First-principles data

Rh5Ge3 (Pbam) by r2SCAN meta-GGA => pressure coefficient dν/dP of the highest optical mode at Γ 3.02 cm⁻¹ per GPa, mode Grüneisen parameter of the highest-frequency zone-center phonon 1.80, dω/dP of the highest Raman-active mode 1.01 cm⁻¹ per GPa, smallest zone-centre mode Grüneisen parameter γi (ω > 50 cm⁻¹) 0.43, bulk modulus under hydrostatic pressure 172 GPa, highest zone-centre vibrational wavenumber excluding the longitudinal-optical (LO) shift 289 1/cm